First-principles data

The (110) surface of Nb5Re2Os (I4/mmm) was studied in r2SCAN, where its surface energy equals 2.89 J/m2.

a (001)-oriented Mg8TcCd8Sn15As32 surface (P-4) was studied in r2SCAN+rVV10, where its surface energy equals 0.84 J/m2.

Within r2SCAN, a (1-10)-oriented PbGe12Si11O48 surface (P1) (remark: may be polar) is found to have a surface energy of 1.60 J/m2.

Within r2SCAN+rVV10, the (10-11) surface of K3Pd8Hg (R3m) is found to have a surface energy of 0.96 J/m2.

a (110)-oriented Rh3Cu2Al4 surface (I4/mmm) was studied in r2SCAN, where its surface energy equals 1.76 J/m2.

Within r2SCAN, a (110)-oriented ZrAl2Si surface (I4/mmm) is found to have a surface energy of 1.41 J/m2.

Within r2SCAN, a (110)-oriented CrAl2C2 surface (C2) is found to have a surface energy of 1.63 J/m2.

Within r2SCAN, a (116)-oriented Mn7Si2B6 surface (I-4m2) is found to have a surface energy of 2.14 J/m2.

Within r2SCAN, a (01-1)-oriented GdBi11O12(SO3)6 surface (P1) (remark: perhaps lowered by a distortion) is found to have a surface energy of 0.43 J/m2.

a (210)-oriented Zn3BeTe4 surface (Pmn2_1) was studied in r2SCAN+rVV10, where its surface energy equals 0.42 J/m2.

The (01-12) surface of AlTiO3 (R32) was studied in r2SCAN, where its surface energy equals 1.52 J/m2.

The (100) surface of MgAl3 (Pm-3m) was studied in r2SCAN, where its surface energy equals 0.96 J/m2.

a (201)-oriented Ag13Zn2 surface (P-1) was studied in r2SCAN, where its surface energy equals 0.97 J/m2.

Within r2SCAN+rVV10, a (001)-oriented Mg2HfO4 surface (P4_122) is found to have a surface energy of 1.57 J/m2.

a (210)-oriented cubic antiperovskite Ca3BiN surface was studied in r2SCAN, where its surface energy equals 1.05 J/m2.

Within r2SCAN, the (110) surface of Cd27Be6Ga2S35 (P1) is found to have a surface energy of 0.56 J/m2.

a (011)-oriented Cs2NdScS4 surface (P2/c) was studied in r2SCAN+rVV10, where its surface energy equals 0.49 J/m2.

Within r2SCAN, a (10-11)-oriented Zr2InN surface (P6_3/mmc) is found to have a surface energy of 1.58 J/m2.

Within r2SCAN, the (321) surface of Ba4Cd4Ge19 (I-43m) (remark: may be polar) is found to have a surface energy of 0.71 J/m2.

Within r2SCAN, a (0001)-oriented Mn3Fe9Sn8 surface (R-3m) is found to have a surface energy of 0.91 J/m2.

Within PBEsol, a (151)-oriented K2Pt8Ge surface (Amm2) is found to have a surface energy of 1.18 J/m2.

a (20-21)-oriented AlTa3N4 surface (P6_3/mmc) was studied in PBEsol, where its surface energy equals 2.86 J/m2.

A (100)-oriented surface of ThP2O7 (thorium pyrophosphate) (Pca2_1) was studied in r2SCAN, where its surface energy equals 0.61 J/m2.

a (104)-oriented Lu2RuAl surface (P4/mmm) was studied in r2SCAN, where its surface energy equals 1.59 J/m2.